Task: estimate the HSE06 result for a silicon dangling bond with three oxygen back bonds near the interface between SiO2 and Si(001) (model 4) (3.3 Å into the amorphous SiO2 from interface 1, total charge 0, reaction: Si• + HF → Si-F + H) (remark: one path at one site in one model; not checked against measurements).
Answer: reaction energy from isolated reactants to isolated products -0.96 eV

Task: estimate the RPBE result for a Si dangling bond (backed by three Si, a centre of the Pb family) near the interface of Si4O5N2 on a Si(001) substrate (0.9 Å into the Si from interface 1, total charge 0, reaction: Si• + HF → Si-F + H) (remark: one path at one site in one model; not checked against measurements).
Answer: reaction energy from isolated reactants to isolated products 1.11 eV